Crystal  Functional  Remark  Result
CH3N(CH2)CH2C(CH2)O adsorbed on Cu(111)  r2SCAN+rVV10//rev-vdW-DF2  the same calculation in rev-vdW-DF2 missed its lab check  E$_{form}$ using CH$_{4}$, H$_{2}$O, NH$_{3}$ and H$_{2}$ gases as references 6.08 eV
MoCp(CO)3 adsorbed on Mo(110)  rev-vdW-DF2  this method missed its lab check  formation energy ΔE$_{f}$ with respect to solid molybdenum and gaseous CH$_{4}$, H$_{2}$O and H$_{2}$ 5.52 eV